DFT results

At the LDA level, monoclinic ordered Zr0.5Ti0.5Si2 (C2/m) shows an average DOS within approximately ±0.4 eV of the Fermi level of 0.275 states/eV per atom. At the PBE level, a (001)-oriented slab of KO4Cl (roughly 7 Å in thickness, outermost O sites occupied by Se) shows an avg. NN distance rNN of 1.822 Å, a vertical distance between the top and bottom atoms of 8.322 Å and a dNN between a substituted site and the rest of the film of 2.148 Å. At the PET-MAD-S 1.6+D3(BJ) (machine-learned potential) level, the (11-20) rhombohedral Zr2IrAuSn2 surface (R3m) (4.5 Å thick film) shows a surface formation energy of 1.84 J/m^2. According to PBE, zirconium replacing niobium (ZrNb) in rhombohedral ordered LiTa0.5Nb0.5O3 (R3) (sublattice concentration 1/4) has a substitution energy E_sub of 0.86 eV. According to PBE, the (001) surface of C49 TiSi2 (Cmcm) (7.2 Å film) has an avg. NN distance rNN of 2.470 Å, a film thickness (nucleus to nucleus) of 5.584 Å and a shortest interatomic contact of 2.380 Å. According to PBEsol, a 2D sheet of BiSb3SeS3Te2 (remark: doubtful: it includes the strain energy of another functional's geometry) has a mixing energy relative to isostructural BiSb3Se4Te2 and BiSb3S4Te2 sheets of -0.106 meV per atom. According to PBE+D3(BJ), the (100) orthorhombic SrBiO2I surface (Cmcm) (11.7 Å thick film) has an E_vac − E_VBM of 5.98 eV. According to MACE-MPA-0 (machine-learned potential), Ti3VSi4 (Pmmm) has a K0 of 138 GPa. According to optB86b-vdW, tetragonal ordered Ba0.5Ca0.5NbO3 (P4/mmm) has an average DOS within approximately ±0.4 eV of the Fermi level of 0.247 states/eV per atom. According to PBE0@PBE, the (100) tetragonal SnSi2 surface (I-4m2) (H-passivated thin film, t = 6.1 Å) has a theoretical band gap of 2.32 eV. At the PET-OMat-S (machine-learned potential) level, WSiC2 (R3m) shows a Voigt–Reuss–Hill shear modulus of 79.55 GPa, a polycrystalline Young's modulus (Hill) of 212.6 GPa, an elastic constant C11 of 336.9 GPa, an elastic constant C12 of 166.6 GPa, an elastic constant C13 of 121.1 GPa and an elastic constant C33 of 460.7 GPa. At the PBEsol level, In3GaP2As2 (Cm) shows a cell volume per atom of 25.4 Å^3/atom. At the HSE06 level, the (010) orthorhombic In3P2As surface (Imm2) (19.2 Å thick film) shows an E_vac − E_CBM of 4.14 eV. According to PBEsol, the (110) zinc blende boron phosphide surface (F-43m) (6.4 Å thick film) has an E_vac − E_VBM of 5.77 eV. According to PBEsol, the (010) surface of ScVSi2 (Pmc21) (5.0 Å film) has a surface formation energy of 2.00 J/m^2. According to PET-OMat-S (machine-learned potential), a neutral arsenic antisite on the cadmium site (AsCd) (site 1 of 2) in tetragonal ordered CdSi0.5Ge0.5As2 (I-4) (vs. pure elements, 32 atoms/cell) has a ΔEf of 1.47 eV.